Calculated properties

Compound; Space group; System; Method; DOS within ~0.4 eV of EF [states/eV per atom]
hexagonal VWN2; No. 187; oxygen dopant on a nitrogen site, dopant: O, 25%; WC; 0.391